Computed values

rhombohedral AlSiTe (R-3m, No. 166), neutral Te vacancy (VTe); r2SCAN+rVV10; change in net magnetic moment per vacancy: 0.00 μB
monoclinic potassium hydrogen sulfide (P21/m, No. 11); r2SCAN+rVV10; crystal density: 1.78 g/cm³; energy relative to the most stable decomposition products: -173 meV per atom; cohesive energy per atom: 3.03 eV/atom; vs experiment: KSH (B22, R-3m): density 1.71 g/cm³
cubic Ce3Cu3Sb4 (I-43d, No. 220); DFT-r2SCAN; ΔH_f: -0.9 eV/atom
monoclinic Ag8Ga7AlO16 (C2/m, No. 12); r2SCANh; magnetic moment: 0.0 μB per atom
NdCu6In6 (Immm); DFT-r2SCAN; ΔH_f: -0.2 eV/atom
cubic Ti3W13(321) surface (Pm-3m, No. 221); DFT-r2SCAN; surface formation energy: 3.5 J m-2
monoclinic In3PTe3 (Cm, No. 8); DFT-r2SCAN; calculated minimum direct band gap: 0.09 eV
rhombohedral aluminum monosulfide (R3m, No. 160), Fe interstitial (Fe_i); r2SCAN+rVV10, against HSE06's band edges; donor ionisation energy (E_C − E_D): 1.34 eV; defect acceptor level above the valence band edge: 1.83 eV; depth ΔE of the deepest defect level from the closer of E_c and E_v: 0.87 eV
trigonal Li2Ni3Zn4 (P-3m1, No. 164); DFT-r2SCAN; bulk elastic modulus: 113 GPa
rhombohedral Ge38Sb7PI8 (R3, No. 146); HSEsol; ΔH_f: -0.1 eV/atom
orthorhombic TaPd6Cu5 (Pmmm, No. 47); DFT-r2SCAN; shear modulus: 70 GPa; Young's modulus (Y): 188 GPa
orthorhombic BaMg5Cu2 (Immm, No. 71); DFT-r2SCAN; ΔH_f: 0.0 eV/atom